Relaxed structures from a DFT study of the etch step (*C)3CH + Cl(g) → (*C)3C• + HCl(g) (Cl• taking H) on diamond(111), with one H on each top C atom

They can include metastable forms and reference structures, such as a clean host or a free molecule. Learned potentials proposed many of the starting structures, and made any amorphous part.

A slab (C96ClH32, net moment 0.7 μB), relaxed in r2SCAN+rVV10 with the first 48 atoms held:
129
Lattice="10.0616 0 0 -5.0308 8.7136 0 0 0 22.5" pbc="T T F"
H 1.258 0.726 6
H 3.773 0.726 6
H 6.288 0.726 6
H 8.804 0.726 6
H 0 2.905 6
H 2.515 2.905 6
H 5.031 2.905 6
H 7.546 2.905 6
H -1.258 5.083 6
H 1.258 5.083 6
H 3.773 5.083 6
H 6.288 5.083 6
H -2.515 7.261 6
H 0 7.261 6
H 2.515 7.261 6
H 5.031 7.261 6
C 1.258 0.726 7.101
C 3.773 0.726 7.101
C 6.288 0.726 7.101
C 8.804 0.726 7.101
C 0 2.905 7.101
C 2.515 2.905 7.101
C 5.031 2.905 7.101
C 7.546 2.905 7.101
C -1.258 5.083 7.101
C 1.258 5.083 7.101
C 3.773 5.083 7.101
C 6.288 5.083 7.101
C -2.515 7.261 7.101
C 0 7.261 7.101
C 2.515 7.261 7.101
C 5.031 7.261 7.101
C 0 0 7.615
C 2.515 0 7.615
C 5.031 0 7.615
C 7.546 0 7.615
C -1.258 2.178 7.615
C 1.258 2.178 7.615
C 3.773 2.178 7.615
C 6.288 2.178 7.615
C -2.515 4.357 7.615
C 0 4.357 7.615
C 2.515 4.357 7.615
C 5.031 4.357 7.615
C -3.773 6.535 7.615
C -1.258 6.535 7.615
C 1.258 6.535 7.615
C 3.773 6.535 7.615
C -1.256 2.177 9.153
C 1.259 2.177 9.153
C 3.775 2.177 9.154
C 6.29 2.177 9.154
C -2.514 4.356 9.153
C 0.002 4.356 9.153
C 2.517 4.356 9.153
C 5.032 4.356 9.154
C -3.771 6.534 9.153
C -1.256 6.534 9.153
C 1.259 6.534 9.153
C 3.775 6.534 9.153
C -5.029 8.712 9.153
C -2.514 8.713 9.154
C 0.002 8.713 9.154
C 2.517 8.713 9.154
C -0.003 1.454 9.67
C 2.512 1.455 9.671
C 5.027 1.454 9.671
C 7.543 1.454 9.671
C -1.261 3.633 9.67
C 1.254 3.633 9.669
C 3.769 3.633 9.671
C 6.285 3.633 9.671
C -2.519 5.811 9.671
C -0.004 5.811 9.67
C 2.512 5.811 9.67
C 5.027 5.811 9.671
C -3.777 7.99 9.671
C -1.261 7.989 9.671
C 1.254 7.989 9.671
C 3.77 7.989 9.671
C -0.001 1.455 11.212
C 2.514 1.454 11.216
C 5.03 1.453 11.215
C 7.546 1.454 11.215
C -1.256 3.632 11.212
C 1.255 3.632 11.21
C 3.77 3.631 11.215
C 6.289 3.631 11.216
C -2.514 5.808 11.216
C 0 5.808 11.212
C 2.513 5.808 11.212
C 5.029 5.809 11.216
C -3.774 7.988 11.216
C -1.258 7.987 11.216
C 1.256 7.987 11.215
C 3.772 7.988 11.216
C 1.252 0.73 11.707
C 3.768 0.729 11.706
C 6.284 0.729 11.706
C 8.8 0.73 11.706
C -0.005 2.908 11.704
C 2.507 2.909 11.709
C 5.026 2.908 11.706
C 7.544 2.909 11.707
C -1.261 5.085 11.709
C 1.253 5.086 11.703
C 3.766 5.086 11.706
C 6.285 5.086 11.707
C -2.52 7.263 11.707
C -0.005 7.262 11.707
C 2.51 7.262 11.706
C 5.026 7.265 11.706
H 1.249 0.737 12.807
H 3.768 0.729 12.807
H 6.286 0.727 12.807
H 8.803 0.736 12.807
H 0.002 2.926 12.805
H 2.493 2.918 12.809
H 5.026 2.909 12.807
H 7.555 2.913 12.808
H -1.242 5.074 12.809
H 1.24 5.071 12.805
H 3.759 5.084 12.807
H 6.288 5.084 12.808
H -2.517 7.261 12.808
H -0.003 7.25 12.808
H 2.507 7.256 12.807
H 5.026 7.265 12.807
Cl 0.32 4.165 14.839

A slab (C96ClH32, net moment 0.7 μB), relaxed in r2SCAN+rVV10 with the first 48 atoms held:
129
Lattice="10.0616 0 0 -5.0308 8.7136 0 0 0 22.5" pbc="T T F"
H 1.258 0.726 6
H 3.773 0.726 6
H 6.288 0.726 6
H 8.804 0.726 6
H 0 2.905 6
H 2.515 2.905 6
H 5.031 2.905 6
H 7.546 2.905 6
H -1.258 5.083 6
H 1.258 5.083 6
H 3.773 5.083 6
H 6.288 5.083 6
H -2.515 7.261 6
H 0 7.261 6
H 2.515 7.261 6
H 5.031 7.261 6
C 1.258 0.726 7.101
C 3.773 0.726 7.101
C 6.288 0.726 7.101
C 8.804 0.726 7.101
C 0 2.905 7.101
C 2.515 2.905 7.101
C 5.031 2.905 7.101
C 7.546 2.905 7.101
C -1.258 5.083 7.101
C 1.258 5.083 7.101
C 3.773 5.083 7.101
C 6.288 5.083 7.101
C -2.515 7.261 7.101
C 0 7.261 7.101
C 2.515 7.261 7.101
C 5.031 7.261 7.101
C 0 0 7.615
C 2.515 0 7.615
C 5.031 0 7.615
C 7.546 0 7.615
C -1.258 2.178 7.615
C 1.258 2.178 7.615
C 3.773 2.178 7.615
C 6.288 2.178 7.615
C -2.515 4.357 7.615
C 0 4.357 7.615
C 2.515 4.357 7.615
C 5.031 4.357 7.615
C -3.773 6.535 7.615
C -1.258 6.535 7.615
C 1.258 6.535 7.615
C 3.773 6.535 7.615
C -1.256 2.177 9.154
C 1.26 2.177 9.153
C 3.775 2.177 9.153
C 6.29 2.177 9.154
C -2.514 4.356 9.154
C 0.002 4.356 9.153
C 2.517 4.355 9.153
C 5.032 4.355 9.153
C -3.771 6.534 9.153
C -1.256 6.534 9.153
C 1.26 6.534 9.152
C 3.775 6.534 9.153
C -5.029 8.712 9.154
C -2.514 8.713 9.154
C 0.002 8.712 9.154
C 2.517 8.712 9.154
C -0.003 1.454 9.671
C 2.512 1.454 9.671
C 5.028 1.454 9.671
C 7.543 1.454 9.671
C -1.26 3.633 9.671
C 1.255 3.632 9.669
C 3.77 3.632 9.67
C 6.285 3.633 9.671
C -2.518 5.811 9.671
C -0.004 5.811 9.669
C 2.512 5.811 9.669
C 5.028 5.811 9.671
C -3.776 7.989 9.671
C -1.261 7.989 9.671
C 1.255 7.989 9.671
C 3.77 7.989 9.672
C 0 1.454 11.216
C 2.515 1.455 11.215
C 5.03 1.453 11.216
C 7.546 1.452 11.215
C -1.257 3.631 11.215
C 1.258 3.632 11.211
C 3.771 3.632 11.213
C 6.287 3.631 11.215
C -2.516 5.809 11.215
C 0.001 5.808 11.211
C 2.514 5.807 11.21
C 5.028 5.808 11.214
C -3.774 7.988 11.215
C -1.258 7.988 11.215
C 1.258 7.986 11.216
C 3.771 7.986 11.216
C 1.254 0.73 11.707
C 3.768 0.729 11.707
C 6.284 0.728 11.706
C 8.8 0.728 11.707
C -0.002 2.909 11.708
C 2.511 2.909 11.708
C 5.024 2.908 11.707
C 7.542 2.908 11.706
C -1.261 5.086 11.706
C 1.253 5.086 11.7
C 3.768 5.086 11.706
C 6.283 5.086 11.706
C -2.52 7.264 11.706
C -0.004 7.262 11.707
C 2.51 7.26 11.709
C 5.026 7.263 11.707
H 1.255 0.733 12.808
H 3.768 0.732 12.807
H 6.285 0.726 12.807
H 8.799 0.728 12.808
H 0.009 2.917 12.808
H 2.508 2.93 12.809
H 5.018 2.913 12.808
H 7.543 2.908 12.807
H -1.251 5.086 12.807
H 1.27 5.079 12.804
H 3.748 5.081 12.806
H 6.279 5.085 12.807
H 2.51 7.243 12.809
H -2.519 7.263 12.807
H 0.001 7.255 12.807
H 5.023 7.259 12.808
Cl 2.257 4.718 14.849

A slab (C96ClH32, net moment 0.7 μB), relaxed in r2SCAN+rVV10 with the first 48 atoms held:
129
Lattice="10.0616 0 0 -5.0308 8.7136 0 0 0 22.5" pbc="T T F"
H 1.258 0.726 6
H 3.773 0.726 6
H 6.288 0.726 6
H 8.804 0.726 6
H 0 2.905 6
H 2.515 2.905 6
H 5.031 2.905 6
H 7.546 2.905 6
H -1.258 5.083 6
H 1.258 5.083 6
H 3.773 5.083 6
H 6.288 5.083 6
H -2.515 7.261 6
H 0 7.261 6
H 2.515 7.261 6
H 5.031 7.261 6
C 1.258 0.726 7.101
C 3.773 0.726 7.101
C 6.288 0.726 7.101
C 8.804 0.726 7.101
C 0 2.905 7.101
C 2.515 2.905 7.101
C 5.031 2.905 7.101
C 7.546 2.905 7.101
C -1.258 5.083 7.101
C 1.258 5.083 7.101
C 3.773 5.083 7.101
C 6.288 5.083 7.101
C -2.515 7.261 7.101
C 0 7.261 7.101
C 2.515 7.261 7.101
C 5.031 7.261 7.101
C 0 0 7.615
C 2.515 0 7.615
C 5.031 0 7.615
C 7.546 0 7.615
C -1.258 2.178 7.615
C 1.258 2.178 7.615
C 3.773 2.178 7.615
C 6.288 2.178 7.615
C -2.515 4.357 7.615
C 0 4.357 7.615
C 2.515 4.357 7.615
C 5.031 4.357 7.615
C -3.773 6.535 7.615
C -1.258 6.535 7.615
C 1.258 6.535 7.615
C 3.773 6.535 7.615
C -1.256 2.177 9.154
C 1.26 2.177 9.153
C 3.775 2.177 9.154
C 6.29 2.177 9.154
C -2.514 4.356 9.154
C 0.002 4.356 9.153
C 2.517 4.356 9.152
C 5.032 4.356 9.154
C -3.771 6.534 9.154
C -1.256 6.534 9.153
C 1.26 6.534 9.153
C 3.775 6.534 9.153
C -5.029 8.712 9.153
C -2.513 8.712 9.153
C 0.002 8.712 9.153
C 2.517 8.712 9.153
C -0.003 1.454 9.671
C 2.512 1.454 9.671
C 5.028 1.454 9.671
C 7.543 1.454 9.671
C -1.261 3.633 9.671
C 1.254 3.632 9.67
C 3.77 3.633 9.671
C 6.285 3.633 9.671
C -2.518 5.811 9.671
C -0.004 5.811 9.669
C 2.512 5.811 9.669
C 5.027 5.811 9.671
C -3.776 7.989 9.671
C -1.261 7.989 9.671
C 1.254 7.99 9.67
C 3.77 7.99 9.67
C -0.001 1.453 11.215
C 2.515 1.453 11.215
C 5.031 1.452 11.215
C 7.545 1.452 11.215
C -1.258 3.632 11.215
C 1.257 3.633 11.212
C 3.771 3.633 11.216
C 6.288 3.631 11.215
C -2.515 5.809 11.216
C 0.001 5.81 11.212
C 2.513 5.81 11.211
C 5.028 5.809 11.216
C -3.774 7.987 11.215
C -1.256 7.987 11.215
C 1.258 7.986 11.212
C 3.77 7.987 11.212
C 1.253 0.729 11.706
C 3.769 0.728 11.706
C 6.284 0.726 11.707
C 8.799 0.728 11.706
C -0.003 2.909 11.706
C 2.51 2.909 11.706
C 5.025 2.907 11.706
C 7.542 2.907 11.706
C -1.26 5.087 11.707
C 1.253 5.086 11.703
C 3.765 5.088 11.709
C 6.284 5.086 11.706
C -2.519 7.264 11.706
C -0.003 7.263 11.708
C 2.51 7.264 11.704
C 5.024 7.264 11.706
H 1.253 0.729 12.807
H 3.771 0.725 12.807
H 6.285 0.715 12.808
H 8.797 0.723 12.807
H 0.001 2.914 12.807
H 2.507 2.915 12.807
H 5.025 2.907 12.807
H 7.543 2.907 12.807
H -1.248 5.092 12.808
H 1.258 5.104 12.805
H 3.751 5.095 12.809
H 6.284 5.086 12.807
H 2.497 7.249 12.805
H -2.515 7.263 12.807
H 0.015 7.251 12.808
H 5.018 7.263 12.807
Cl 1.496 6.335 14.838
